Simulation summary

compound; symmetry; method; remark; hole effective mass (harmonic mean over directions) [m0]
NaIF6; #166; PBEsol; doubtful; 3.861
TlAg2BiCl6; #148; PBEsol; doubtful; 2.357